DFT results

PBEsol+D3(BJ) run on Na4Mg2SeS3 in Fmm2 finished: ΔE_mix vs. P-4m2 Na2MgSe2 and P-4m2 Na2MgS2 = 0.565 meV/atom
PBE0 run on ordered Na2MgSe1.5S0.5 in Fmm2, no. 42 (remark: doubtful: it includes the strain energy of another functional's geometry) finished: ΔE_mix vs. P-4m2 Na2MgSe2 and P-4m2 Na2MgS2 = 1.734 meV/atom